Computed values

| compound | system | functional | remark | energy of the heaped or upright form less the flat-lying form [eV] |
|---|---|---|---|---|
| adsorbed aluminum cluster of 6 atoms on clean InP(110) | unreacted with the surface | DFT-PBEsol | the same calculation in r2SCAN+rVV10 missed its lab check; may include a change of the surface itself; rests on an intact structure that is metastable against reacting with the surface; the flat form isn't level | 0.19 |
| adsorbed cobalt cluster of 4 atoms on clean TiN(100) | unreacted with the surface | RPBE | the same calculation in r2SCAN+rVV10 missed its lab check | -0.03 |
| supported Ag_6 cluster on bare β-phase Si3N4(0001) | unreacted with the surface | r2SCAN+rVV10 | this method missed its lab check; the surface is metastable, as it has a lower form; the flat form isn't level | 0.14 |
| adsorbed silver cluster of 4 atoms on clean MgO(100) | unreacted with the surface | rev-vdW-DF2 | the same calculation in r2SCAN+rVV10 missed its lab check | -0.07 |
| a 6-atom Al cluster on 4H-SiC(0001), with one H on each top Si atom | unreacted with the surface | HSE06+D3(BJ)//r2SCAN+rVV10 | the same calculation in r2SCAN+rVV10 missed its lab check; a larger cell may hold a lower, longer shape | -0.79 |
| a 3-atom Cu cluster on monolayer WS2 | unreacted with the surface | r2SCAN+rVV10 | this method missed its lab check; the program warned about an electronic state | -0.15 |
| Au_5 cluster adsorbed on Rh(111) | unreacted with the surface | DFT-PBEsol | the same calculation in r2SCAN+rVV10 missed its lab check; a larger cell may hold a lower, longer shape | 0.60 |
| cluster of 4 Rh atoms on a 1L h-BN sheet | unreacted with the surface | HSE06+D3(BJ)//r2SCAN+rVV10 | the same calculation in r2SCAN+rVV10 missed its lab check | -0.46 |
| adsorbed rhodium cluster of 5 atoms on clean RuAl(110) | unreacted with the surface | r2SCAN+rVV10 | this method missed its lab check; a larger cell may hold a lower, longer shape; the program warned about an electronic state; the slab's magnetism may be an artefact | 1.15 |
| Pd_5/(2×2)-O/Ru(0001) (θ_O = 0.25 ML, O at hcp sites) | unreacted with the surface | RPBE | the same calculation in r2SCAN+rVV10 missed its lab check; a larger cell may hold a lower, longer shape; rests on an intact structure that is metastable against reacting with the surface | 0.72 |
| supported Ru_4 cluster on hydroxylated α-Al2O3(0001) at a bridging-OH density of 15.3 nm⁻² | unreacted with the surface | DFT-PBEsol | the same calculation in r2SCAN+rVV10 missed its lab check; its magnetic state differs between methods; the flat form isn't level | -0.46 |
| Ru_6 cluster adsorbed on Ir(111) | unreacted with the surface | r2SCAN+rVV10 | this method missed its lab check; the program warned about an electronic state; its magnetic state differs between methods | 1.01 |
| adsorbed molybdenum cluster of 4 atoms on clean AlN(10-10) | unreacted with the surface | r2SCAN+rVV10 | this method missed its lab check; the flat form isn't level | 0.78 |
| a 6-atom Ag cluster on bare Si(100), with buckled dimers (p(2×2)) | unreacted with the surface | r2SCAN+rVV10 | this method missed its lab check | 0.88 |
| a 5-atom Pt cluster on bare wurtzite ZnO(10-10) | unreacted with the surface | DFT-PBEsol | the same calculation in r2SCAN+rVV10 missed its lab check; the flat form isn't level | -0.03 |
| a 2-atom Ta cluster on monolayer 1T-HfS2 | unreacted with the surface | DFT-PBEsol | the same calculation in r2SCAN+rVV10 missed its lab check; rests on an intact structure that is metastable against reacting with the surface | 1.64 |
| adsorbed Cu cluster of 6 atoms on alpha-cristobalite SiO2 (101) having 4.9 Si-H sites per nm² | unreacted with the surface | r2SCAN+rVV10 | this method missed its lab check; rests on an intact structure that is metastable against reacting with the surface; the flat form isn't level | -1.02 |
| Ru_6 cluster adsorbed on Mo(110) | unreacted with the surface | RPBE | the same calculation in r2SCAN+rVV10 missed its lab check | 1.76 |
| Ti_4 cluster adsorbed on Co(0001) | unreacted with the surface | r2SCAN+rVV10 | this method missed its lab check; its magnetic state differs between methods | 2.19 |
| Sb_6 cluster on monolayer MoS2 | unreacted with the surface | HSE06+D3(BJ)//r2SCAN+rVV10 | the same calculation in r2SCAN+rVV10 missed its lab check; the flat form isn't level | -1.85 |
| supported Pd_6 cluster on bare β-phase Mo2N(001) | unreacted with the surface | DFT-PBEsol | the same calculation in r2SCAN+rVV10 missed its lab check | 1.00 |
| Bi_2 cluster on monolayer WSe2 | unreacted with the surface | DFT-PBEsol | the same calculation in r2SCAN+rVV10 missed its lab check | 0.05 |
| a 3-atom Mg cluster on graphene | unreacted with the surface | rev-vdW-DF2 | the same calculation in r2SCAN+rVV10 missed its lab check; the heaped form may be barely stable, or a saddle | 0.04 |
| a 6-atom Cu cluster on bare bixbyite In2O3(111) | unreacted with the surface | DFT-PBEsol | the same calculation in r2SCAN+rVV10 missed its lab check | -0.45 |